Simulation summary

According to optB86b-vdW on r2SCAN geometries, In_i migration in zirconium disilicide (ZrSi2) (Cmcm, No. 63) (unit cell chosen so that c < a < b) (remark: not checked against measurements) has a migration barrier within the (010) plane of 1.73 eV, a migration energy for three-dimensional diffusion of 2.14 eV and a highest saddle-point energy along the In diffusion path relative to bulk In of 5.64 eV.

At the LAK on r2SCAN geometries level, an O atom (bonded to 1 In and 2 Ga; to 1 In and 3 Ga without the defect; 1.57 Å from the defect) at an O vacancy (charge +2; the missing O was bonded to 3 Ga; nearest metals Ga at 2.2 Å, Ga at 2.2 Å, Ga at 2.8 Å, Ga at 2.9 Å and Ga at 3.5 Å) in amorphous In-Ga oxide (In:Ga = 1:1) (remark: such values missed their lab check; a learned potential made the glass) shows an electric quadrupole coupling constant C_Q of the O-17 nucleus of 5.22 MHz.

According to r2SCAN+rVV10, the band of the umbrella of CH3 bonded to N (mixed with the antisymmetric deformation of CH3 bonded to N; 2 modes per cell) at the reacting site after the step SiMe3(NMe2) → SiMe3* + NMe2* on Mo(110) with O occupying threefold hollows at half-monolayer coverage, (2×1) (1.1 nm² per periodic cell) (remark: such values missed their lab check in r2SCAN+rVV10; the product may have lower forms) has an intensity-weighted average harmonic wavenumber of 1399 cm⁻¹ and a harmonic wavenumber with deuterium substituted for hydrogen of 1016 cm⁻¹.

According to rev-vdW-DF2, a bilayer of GaSe-type Ga2SSe (S-Ga-Ga-Se from the bottom) on PtSe2 in AbC AbbA stacking (site letters run upward, cations lowercase and anions uppercase, layers constrained to equal in-plane lattice constants) (remark: not checked against measurements; sensitive to the choice of valence shells) has an interlayer distance between facing atomic planes of 2.957 angstrom.